MACE-MPA-0 (machine-learned potential) gives monoclinic ordered Ga0.25Al0.75N (Pm) (ordered Pm structure with 33% unlike-atom pairs) a ΔE relative to the Pmc21 ordered structure (42% unlike pairs) of 1.029 meV/atom.